r2SCAN on r2SCAN+rVV10 geometries predicts that the reaction Si-O + HF → Si-F + H-O of one molecule with one Si-O bond in amorphous SiO2 of ordinary density, built by bond switching (lowest found in a search over such bonds) (remark: barely checked against measurements; the glass is a bond-switching model; probably about 0.2 eV too low, to judge by coupled cluster on molecules; the attacked bond doesn't fully break) has an E_TS (vs. free gas + empty glass) of 0.26 eV.